DFT results

| Formula | Space group | System | Theory | Remark | Result |
|---|---|---|---|---|---|
| In5N2PAs2 | Cm | neutral vacancy on the arsenic sublattice (site 1 of 2), 30-atom supercell, referenced to the pure elements | DFT-LDA | doubtful: it includes the strain energy of another functional's geometry | formation energy 0.95 eV |
| PdAg3 | Pmmn | neutral vacancy on the silver sublattice (site 1 of 2), 32-site supercell, μ_Pd at the Pd-rich limit | PET-OMat-S (machine-learned potential) | - | formation energy 0.96 eV |
| teepleite (Na2H4BO4Cl) | - | tellurium substituting for chlorine, 1 out of 4 | r2SCAN+rVV10 | - | substitution energy 4.58 eV |
| CsPdC2N2Br | I4/mmm | - | optPBE-vdW | - | volume 25.3 Å³/atom |
| Ca3HfZr2N6(100) slab | C2/m | film 14.1 angstroms in thickness | r2SCAN+rVV10 | - | electron affinity 2.56 eV |
| Na4InRh3Se8 | R-3m | - | DFT (PBEsol) | - | hole mass (harmonic mean over directions) 0.681 m_e; shear modulus (Hill average) 27.30 GPa; Young's modulus (Hill average) 69.88 GPa; elastic constant C11 118.2 GPa; elastic constant C12 38.32 GPa; elastic constant C13 31.57 GPa |
| Co3Rh2NiAl6 | Immm | - | DFT (PBEsol) | - | density 6.939 g/cm³; mean distance to the nearest neighbour 2.479 Å; lattice constant a 4.091 Å; lattice constant b 5.747 Å; lattice constant c 12.28 Å; mean distance from Rh to its 8 nearest neighbours 2.516 Å |
| Zr4C2SbAs | P-6m2 | zinc substituting for arsenic, 1 out of 4 | r2SCAN meta-GGA | - | density of states within about 0.4 eV of the Fermi level 0.468 states/eV per atom |
| TiRuRhAl | F-43m | - | PET-OMAD-S (machine-learned potential) | - | longitudinal speed of sound in a polycrystal 6.521 km/s; transverse speed of sound in a polycrystal 3.708 km/s; elastic Debye temperature 513.8 K |
| Mg2MnGaN4 | Pmn21 | neutral antisite gallium on the manganese sublattice, 32-atom supercell, referenced to the pure elements | OFR2 | doubtful: it includes the strain energy of another functional's geometry | formation energy 1.10 eV |
| PdAl2 | - | (110) film, about 15 Å thick | optB86b-vdW | - | work function 4.61 eV |
| NbNO | I41md | - | r2SCAN meta-GGA | - | shear modulus (Hill average) 63.80 GPa; Young's modulus (Hill average) 172.8 GPa; elastic constant C12 113.8 GPa; elastic constant C13 144.6 GPa; elastic constant C33 206.5 GPa; elastic constant C44 38.77 GPa |
| Zr2PdGa | P4/mmm | - | HSE06 hybrid DFT | doubtful | mean Fermi velocity 3.794 10⁵ m/s |
| K2AuI3Br2 | P-1 | - | vdW-DF-cx | doubtful | mean electron effective mass 0.08 m_e |
| Ag2HgI4 (silver tetraiodomercurate) | I-42m | (101) face, film 11.3 angstroms in thickness | HSE12s | - | ionization energy 6.72 eV |
| In2AlP2As | Cm | neutral In-on-Al antisite, 36-atom cell, from the pure elements | r2SCAN meta-GGA | - | formation energy 0.69 eV |
| Si2GeSn | Ama2 | (100) surface, 8.0 Å film, hydrogen-capped | rev-vdW-DF2 | - | electron affinity 3.74 eV |
| Sc6RuCo | I4/mmm | neutral vacancy on the scandium sublattice (4-fold site), 32-atom supercell, referenced to the pure elements | r2SCAN meta-GGA | doubtful: it includes the strain energy of another functional's geometry | formation energy 2.72 eV |
| TiVN(100) slab | P4/nmm | film 4.5 angstroms in thickness | DFT (PBEsol) | - | density of states within about 0.2 eV of the Fermi level 0.632 states/eV per atom |
| SnTe2 (tin ditelluride) | P-3m1 | (10-11) face, film 9.3 angstroms in thickness | DFT (PBEsol) | - | density of states within about 0.2 eV of the Fermi level 0.736 states/eV per atom |
| Y4PtSe2S | P2/m | neutral vacancy on the platinum sublattice, 32-atom supercell, referenced to the pure elements | r2SCAN+SOC | doubtful: it includes the strain energy of another functional's geometry | formation energy 2.86 eV |
| Ru3CoAgAl5 | Cm | nickel substituting for ruthenium (next to 1 Ag, 7 Al, 2 Co and 4 Ru), 1 out of 9 | HSE06 hybrid DFT | - | density of states within about 0.4 eV of the Fermi level 0.233 states/eV per atom; spin polarisation near the Fermi level 0.18 %; net spin moment of the cell 9.338 μB; largest spin moment on one atom 2.474 μB |
| rhombohedral bismuth | R-3m | substitutional arsenic, 1 out of 32 | SCAN+rVV10 | doubtful: it includes the strain energy of another functional's geometry | substitution energy 0.24 eV |
| Ga2AlN2P | P63mc | neutral vacancy on the nitrogen sublattice (next to 1 Al and 3 Ga), 36-atom supercell, referenced to the pure elements | r2SCAN meta-GGA | - | formation energy 4.02 eV |